{"formula": "pristine TiN (100) facet", "case": "surface Ti atom (bonded to 5 N, and to Al of the adsorbate; 0.2 Å below the adsorbate-free surface's top heavy atom) beside the adsorbed product of the step AlMe2(OiPr) → AlMe(OiPr)* + Me*, coverage 0.86 per nm²", "xc": "r²SCAN+rVV10", "remark": "the program warned about the relaxation's electronic state; the product may have lower forms", "shortest Ti–N bond length [Å]": 1.99, "Ti-N bond length (max) [Å]": 2.24, "Ti–Al bond length to the adsorbate [Å]": 2.52}
{"formula": "amorphous Ga-Zn oxide (Ga:Zn = 2:1)", "case": "Zn atom (bonded to 4 O at 1.94 to 2.07 Å), defect-free, quenched sample 4", "xc": "r2SCAN", "remark": "such values missed their lab check; a learned potential made the glass", "C_Q (e²qQ/h) of ⁶⁷Zn [MHz]": 25.2, "quadrupolar asymmetry": 0.81}
{"formula": "gas-phase ligand exchange PtH(CH3)(cod) + AlH3 ⟶ PtH2(cod) + AlH2(CH3)", "case": "cod: 1,5-cyclooctadiene", "xc": "ωB97X-D3(BJ)", "singlet TS entropy with respect to the isolated reactants (step 1 of 2, 298 K, 1 bar) [J/(mol K)]": -168.6, "ZPE contribution to ΔH‡ referenced to infinitely separated reactants (singlet channel, step 1 of 2) [kJ/mol]": 9.4}
{"formula": "densified vitreous SiO2", "case": "reaction Si-O + NH3 → Si-NH2 + H-O of one molecule with one Si-O bond, mean over 3 typical bonds", "xc": "r²SCAN on r²SCAN+rVV10 geometries", "remark": "barely checked against measurements; the glass is a bond-switching model; probably about 0.2 eV too low, to judge by coupled cluster on molecules; at some sites the attacked bond doesn't fully break; at some sites a higher saddle may lie on the way", "transition-state energy relative to the gas-phase molecule and pristine glass [eV]": 2.64}
{"formula": "SiIOCH(CH2N(CH3)2)(CH3) on NiSi(010) with an Ni/Si-terminated surface, indexed with b < a < c", "xc": "rev-vdW-DF2", "remark": "some starts fell apart, so it may be short-lived", "nearest-neighbour N_ads–Si_surf distance [Å]": 2.16, "minimum Si-Si bond length between adsorbate and surface [Å]": 2.31, "nearest-neighbour I_ads–Ni_surf distance [Å]": 2.75, "d_C–C of the adsorbed species [Å]": 1.52, "longest intra-adsorbate C-N bond length [Å]": 1.51, "intra-adsorbate C–O bond length [Å]": 1.43}
{"formula": "ordered GeSe0.75S0.25", "sg": "P-1", "case": "Si on the Se site, an ordered alloy, on the 2i site with 3 Ge neighbours at a mean 2.57 Å", "xc": "HSE06", "shortest Si–Ge bond length, q = -1 [Å]": 2.46, "distance of the Si atom from the lattice site, charge -1 [Å]": 0.19, "shortest Si–Ge bond length, q = -2 [Å]": 2.46, "distance of the Si atom from the lattice site, charge -2 [Å]": 0.08}
{"formula": "amorphous HfO2 bearing 6.7 fluorine atoms per square nanometer", "case": "surface Hf atom (bonded to 3 O and 4 F, and to N of the adsorbate; 2.7 Å below the adsorbate-free surface's top heavy atom) beside intact adsorbed N2, coverage 0.84 per nm²", "xc": "HSE06 ΔSCF on r²SCAN+rVV10 geometries", "remark": "its lab check passed, but had no case like this; one small patch, and a learned potential made the glass; the surface is metastable, as it has a lower form; its calibration, in a metal, may not carry over; less sure for a transition metal in a compound", "Hf 4f7/2 core-level binding energy (CLBE, from the surface's pre-adsorption vacuum level, aligned to one measured peak) [eV]": 22.87}
{"formula": "isolated slab with 6 metal-atom layers built from bulk P42/nmc Hf0.5Zr0.5O2 in the (101) orientation", "case": "indexed on a 3.6 × 3.6 × 5.2 Å cell, Hf and Zr in alternate planes, bare, doped with 2 Nd for Hf and 1 O vacancy per 45 Å² cell, dopants in the middle layers", "xc": "LDA on r²SCAN+rVV10 geometries", "remark": "not checked against measurements; includes the doped film's leaving its phase", "Nd doping energy relative to hexagonal Nd2O3 as reactant and monoclinic HfO2 as product [eV per Nd]": -0.438, "magnitude of the doping-induced change in the vacuum-level step [eV]": 0.39}
{"formula": "gaseous PCl2(NiPr2)", "case": "name: dichloro(diisopropylamino)phosphine", "xc": "ωB97X-D3(BJ)", "P–Cl distance (center to ligand) [Å]": 2.080, "r(P-N) [Å]": 1.644, "∠Cl–P–Cl [deg]": 97, "angle between the P–Cl and P–N bonds [deg]": 103}
{"formula": "Ru(CO)4/Al-terminated RuAl(100) with an H precoverage of 13.0 nm⁻²", "case": "1.07 nm² cell", "xc": "r²SCAN+rVV10//rev-vdW-DF2", "remark": "the same calculation in rev-vdW-DF2 missed its lab check on clean surfaces; the layer rearranges into a higher form than its reference, and a lower one may exist; it may split as it lands", "ΔE_ads (negative for stable adsorption) [eV]": -3.24, "ΔE_ads relative to the clean surface (positive = weaker adsorption) [eV]": -0.10}
{"formula": "β-Ga2O3", "sg": "C2/m", "case": "Bi on Ga's site, on the Ga site with 6 O neighbours at a mean 2.00 Å, net spin 1 μB at charge +1 and 0 μB at charge 0", "xc": "DD-r²SCAN", "remark": "such values missed their lab check", "classical (Franck-Condon) emission energy for radiative electron capture at charge +1 [eV]": 1.69, "vertical photoionization energy for electron emission from charge state 0 [eV]": 3.79}
{"formula": "SiHOCH(CH3)2* → SiOCH(CH3)2* + H* on the Si/Ti-terminated C54-TiSi2(131) surface (lattice parameters a < b < c)", "xc": "harmonic transition-state theory on optB88-vdW//rev-vdW-DF2", "remark": "the same calculation in rev-vdW-DF2 missed its lab check on barriers", "lg(k_fwd/s⁻¹) at 200 °C": 7.7, "lg(k_fwd/s⁻¹) at 300 °C": 8.7, "lg(k_fwd/s⁻¹) at 400 °C": 9.3, "log10(k_rev/s⁻¹) at 300 °C, per site at unit coverages": 8.6}
{"formula": "non-crystalline Ga-Zn oxide of metal composition Ga:Zn = 1:1", "case": "Ga atom (with a share of the trapped electrons; neighbours O at 1.85, 1.88 and 2.09 Å; nearest metal Ga at 2.52 Å; 1.67 Å from the defect) at an O vacancy holding one H (charge -1; as H on metal; the missing O was bonded to 2 Ga and 1 Zn; nearest metals Ga at 1.2 Å, Ga at 1.7 Å, Zn at 2.7 Å, Ga at 3.5 Å and Zn at 3.6 Å)", "xc": "LAK ΔSCF on r²SCAN geometries", "remark": "not checked against measurements; a learned potential made the glass; metals trap two of the electrons; without the cell's charged background, about 0.2 eV higher per unit of positive charge", "Ga 2p XPS binding energy shift vs. the mean over Ga atoms in the defect-free film [eV]": 0.06}
{"formula": "transformation of Br2 plus Zn(OH)(SH)(H2O)2 into SHBr plus ZnBr(OH)(H2O)2 under aqueous conditions", "case": "undissociated molecules at 1 mol/L in pure water, no explicit solvent", "xc": "LC-ωPBE-D3(BJ)/SMD//B3LYP-D4", "remark": "checked against only a few measurements", "reaction Gibbs energy ΔrG at 25 °C [kJ/mol]": -99.6}
{"formula": "gas-phase protolysis WHCp2Cl + HCl → WCp2Cl2 + H2", "xc": "ωB97X-D3(BJ)", "r(W–H) of the reacting bond in the first reactant [Å]": 1.69, "Mayer bond order (MBO) of the reactive W–H bond in the first reactant": 0.88, "q_Hirshfeld(W) in the first reactant [e]": 0.27, "length of the reacting H–Cl bond in the second reactant [Å]": 1.28, "H-Cl Mayer BO (reacting bond, reactant 2)": 0.99}
{"formula": "4H-silicon carbide", "sg": "P63mc", "case": "C-on-Si antisite defect adjacent to As on the Si site, 4H polytype, charge +1, on the Si site with 4 C at 1.88 to 1.89 Å, atom: Si with 4 C at 1.86 to 1.95 Å, 3.1 Å from the defect", "xc": "r²SCAN ΔSCF", "remark": "such values missed their lab check; the frozen core may make Si's shifts 10 to 20% too large", "Si 2p core-level shift relative to the same site in the perfect crystal [eV]": 0.46, "Si 2p binding energy minus its site-averaged value in the defect-free lattice [eV]": 0.44, "initial-state component of the silicon 2p XPS chemical shift, referenced to the same crystallographic site in the defect-free host [eV]": 0.48, "ΔEB(Si 2p) due to final-state effects (vs. the same site in the pristine host) [eV]": -0.02}